We ran r2SCAN on VCo2Pt3 (Cmmm) and found that its magnetisation is 0.42 T and its spin polarisation at Fermi level is -42 %.